DFT results

In4S5Se (space group C2), neutral S-on-Se antisite, 40-atom cell, from the pure elements by DFT (PBEsol) (remark: doubtful: it includes the strain energy of another functional's geometry) => defect formation enthalpy ΔHf -0.17 eV
ordered Cd0.75Zn0.25Se0.5S0.5 (space group Pmm2) by DFT (PBEsol) => energy relative to the composition-weighted average of Cd3ZnSe4 and Cd3ZnS4 in their Pmm2 forms 8.254 meV per atom
(110)-oriented B3 zinc oxide surface, 8.0 Å film by DFT-LDA => valence band maximum below the vacuum level 6.26 eV [lab value: ZnO (P63mc): ionisation energy 7.4 eV]
B2 CuPd, neutral Cu monovacancy, 32-atom cell by r2SCAN meta-GGA => mean radial shift ⟨Δr⟩ of the defect's first neighbours (negative if inward) -0.054 angstrom, maximum displacement of a host atom from its unrelaxed position 0.054 angstrom